Within PET-OMat-S (machine-learned potential), MnCrP2 (P-3m1) is found to have a volume per atom of 12.5 Å³/atom.